Computed values

Crystal & System & Functional & Remark & Result \\
\hline
Al(iPr-amd)I2 adsorbed on Al/Co-terminated CoAl(110) & iPr-amd: N,N'-diisopropylacetamidinate & rev-vdW-DF2 & an adsorbate has partly split & longest Al-N bond length within the adsorbate 1.94 Å; longest C-N bond length within the adsorbate 1.46 Å; longest Al-I bond length within the adsorbate 3.10 Å \\
Al(iPr-amd)I adsorbed on Al/Ni-terminated NiAl(110) & iPr-amd: N,N'-diisopropylacetamidinate & rev-vdW-DF2 & a bond is so stretched that an adsorbate may be little more than its pieces; some starts fell apart, so it may be short-lived & longest Al-N bond length within the adsorbate 1.93 Å; longest C-N bond length within the adsorbate 1.46 Å \\